Compound; System; Method; Remark; Nearest-neighbor Cl-La distance (charge state -1) [Å]
C-type lanthanum oxide; interstitial Cl (Clᵢ); HSE06; the guest may have taken a host atom's site; 2.62